InCrV<sub>2</sub>O<sub>8</sub> in C2/m ((001)-plane biaxial strain: -3%) was studied in PET-OMat-S (machine-learned potential), where its energy relative to the unstrained cell equals 13.40 meV/atom and its mean in-plane stress, positive in tension equals -5.380 GPa.

CdZnSSe in P3m1 (+1.2% [0001] uniaxial strain) was studied in LDA (remark: without LO-TO splitting), where its top optical phonon equals 279 cm⁻¹.

Within PET-OMat-S (machine-learned potential), TaNbC in P-3m1 ((11-20)-plane biaxial strain: -1.5%) is found to have a volume of 13.8 Å³ per atom.

Within PET-OMAD-S+D3(BJ) (machine-learned potential), In<sub>3</sub>GaSe<sub>2</sub>S<sub>2</sub> in P3m1 is found to have a volume of 24.9 Å³ per atom.

Within SevenNet-l3i5 (machine-learned potential), Cu<sub>2</sub>CdSnO<sub>4</sub> in P-3m1 (-3% [1-100] uniaxial strain) is found to have a volume of 15.0 Å³ per atom.

BaFe<sub>2</sub>ZrO<sub>6</sub> in P4/mmm was studied in rigid-ion Morse (force field), where its lowest optical phonon at the zone centre (negative if imaginary) equals -184.5 cm⁻¹.

Within LDA, TaWS<sub>2</sub>Se<sub>2</sub> in P3m1 is found to have an energy of formation of -0.89 eV per atom.

Within PBE, NiCu<sub>2</sub>Al in P2/m ((001)-plane biaxial strain: -0.5%) is found to have a volume of 12.1 Å³ per atom.